With r2SCAN, we obtain for a neutral vacant Si site in BaCuSi (No. 129) (24-atom cell) an average outward displacement of the defect's nearest neighbors of 0.405 Å and a largest host-atom relaxation distance of 0.407 Å.

Calculations on Sc2ZnO4 spinel with SevenNet-l3i5 (machine-learned potential) yield a ΔH_f of -2.91 eV atom⁻¹.